DFT results

Q: What does hybrid DFT (HSE06) give for Sr2ScTaO6 (space group R-3) (remark: without LO-TO splitting)?
A: The highest optical phonon frequency at Γ is 850 cm⁻¹.

Task: estimate the EAM (force field) result for B19 TiAu (space group Pmma) (+0.5% biaxial strain in the (001) plane) (remark: without LO-TO splitting).
Answer: highest optical phonon frequency at Γ 212 cm⁻¹

Q: What does DFT (r2SCAN) give for HfAu4 (space group I4/m) (-0.5% uniaxial strain along [001]) (remark: without LO-TO splitting)?
A: The highest optical phonon frequency at Γ is 137 cm⁻¹.

Task: estimate the DFT (r2SCAN) result for BaIn2Ga2 (space group I4/mmm) (at 2 GPa) (remark: without LO-TO splitting).
Answer: highest optical phonon frequency at Γ 223 cm⁻¹

Q: What does DFT (r2SCAN) give for tetragonal YNbO4 (-0.75% uniaxial strain along [001]) (remark: without LO-TO splitting)?
A: The highest optical phonon frequency at Γ is 800 cm⁻¹.
In experiments on unstrained YNbO4 (M fergusonite (monoclinic), C2/c), the highest zone-centre phonon is 832 cm⁻¹ (Raman-active modes only, Raman spectroscopy).

Task: estimate the DFT (PBEsol) result for Heusler MnCo2Si (-1% biaxial strain in the (001) plane) (remark: without LO-TO splitting).
Answer: highest optical phonon frequency at Γ 332 cm⁻¹

Task: estimate the DFT (r2SCAN) result for AlB4N5 (space group I-4) (at 8 GPa) (remark: without LO-TO splitting).
Answer: highest optical phonon frequency at Γ 1071 cm⁻¹

Task: estimate the SevenNet-l3i5 (machine-learned potential) result for MgCd3S4 (space group C2/m) (remark: without LO-TO splitting).
Answer: highest optical phonon frequency at Γ 261 cm⁻¹

Task: estimate the DFT (LDA) result for A15 V3Au (+2.4% biaxial strain in the (001) plane) (remark: without LO-TO splitting).
Answer: highest optical phonon frequency at Γ 257 cm⁻¹

Task: estimate the HSE06+D3(BJ) result for La2SeF2Cl2 (space group R-3m) (+2.4% uniaxial strain along [1-100], other dimensions held) (remark: without LO-TO splitting).
Answer: highest optical phonon frequency at Γ 315 cm⁻¹

Q: What does PET-OMat-S (machine-learned potential) give for GaAl3N3As (space group Pm) (+1.6% uniaxial strain along [100], other dimensions held) (remark: without LO-TO splitting)?
A: The highest optical phonon frequency at Γ is 696 cm⁻¹.

Q: What does SevenNet-l3i5 (machine-learned potential) give for MgCuF4 (space group P21/c) (on the lattice of MgAgF4) (remark: without LO-TO splitting)?
A: The highest optical phonon frequency at Γ is 447 cm⁻¹.

Q: What does DFT (PBEsol) give for LaSc2Mg3 (space group P4/mmm) (remark: without LO-TO splitting)?
A: The highest optical phonon frequency at Γ is 265 cm⁻¹.

Task: estimate the DFT (PBEsol) result for AuPbTeF (space group P4/nmm) (at 6 GPa) (remark: without LO-TO splitting).
Answer: highest optical phonon frequency at Γ 241 cm⁻¹

Task: estimate the DFT (PBEsol) result for Ba2Li (space group I4/mcm) (on the lattice of Ba2Zn) (remark: without LO-TO splitting).
Answer: highest optical phonon frequency at Γ 249 cm⁻¹

Q: What does hybrid DFT (HSE06) give for NbOsSb (space group F-43m) (remark: without LO-TO splitting)?
A: The highest optical phonon frequency at Γ is 205 cm⁻¹.

Q: What does hybrid DFT (HSE06) give for MgAl2Se4 (space group I-4) (remark: without LO-TO splitting)?
A: The highest optical phonon frequency at Γ is 377 cm⁻¹.

Q: What does r2SCAN+D4 give for Sr4TeSe3 (space group R-3m) (remark: without LO-TO splitting)?
A: The highest optical phonon frequency at Γ is 188 cm⁻¹.

Q: What does DFT (r2SCAN) give for BaRh2As (space group R-3m) (on the lattice of BaRh2Sb) (remark: without LO-TO splitting)?
A: The highest optical phonon frequency at Γ is 151 cm⁻¹.

Task: estimate the DFT (LDA) result for CoCu (space group Pm-3m) (remark: without LO-TO splitting).
Answer: highest optical phonon frequency at Γ 292 cm⁻¹

Q: What does DFT (r2SCAN) give for PtNi3O6 (space group R3) (remark: without LO-TO splitting)?
A: The highest optical phonon frequency at Γ is 631 cm⁻¹.

Task: estimate the PET-OMAD-S+D3(BJ) (machine-learned potential) result for Au2GaAlO4 (space group P-6m2) (remark: without LO-TO splitting).
Answer: highest optical phonon frequency at Γ 733 cm⁻¹

Q: What does Stillinger-Weber (force field) give for Cd3STe2 (space group Imm2) (-1% biaxial strain in the (001) plane) (remark: without LO-TO splitting)?
A: The highest optical phonon frequency at Γ is 352 cm⁻¹.

Task: estimate the DFT (PBEsol) result for Ta3Ti3N4 (space group P4mm) (remark: without LO-TO splitting).
Answer: highest optical phonon frequency at Γ 623 cm⁻¹

Task: estimate the DFT (PBEsol) result for MgLi2SiSe4 (space group I-42m) (remark: without LO-TO splitting).
Answer: highest optical phonon frequency at Γ 441 cm⁻¹

Task: estimate the DFT (PBEsol) result for Y2BiSbS6 (space group Pm) (remark: without LO-TO splitting).
Answer: highest optical phonon frequency at Γ 322 cm⁻¹

Q: What does PET-MAD-S 1.6 (machine-learned potential) give for MgZn2WN4 (space group I-42m) (remark: without LO-TO splitting)?
A: The highest optical phonon frequency at Γ is 843 cm⁻¹.

Task: estimate the DFT (PBEsol) result for KNaTl2I4 (space group P2/m) (+1.5% uniaxial strain along [100]) (remark: without LO-TO splitting).
Answer: highest optical phonon frequency at Γ 126 cm⁻¹

Q: What does SevenNet-l3i5 (machine-learned potential) give for PdAgCu (space group P3m1) (remark: without LO-TO splitting)?
A: The highest optical phonon frequency at Γ is 205 cm⁻¹.

Task: estimate the SevenNet-l3i5 (machine-learned potential) result for MgB2O4 (space group C2/c) (remark: without LO-TO splitting).
Answer: highest optical phonon frequency at Γ 1076 cm⁻¹

Q: What does DFT (PBEsol) give for TiTaPtAl3 (space group Amm2) (remark: without LO-TO splitting)?
A: The highest optical phonon frequency at Γ is 360 cm⁻¹.

Q: What does SevenNet-l3i5 (machine-learned potential) give for ScAgCd2 (space group Fm-3m) (+1.6% biaxial strain in the (111) plane, other dimensions held) (remark: without LO-TO splitting)?
A: The highest optical phonon frequency at Γ is 154 cm⁻¹.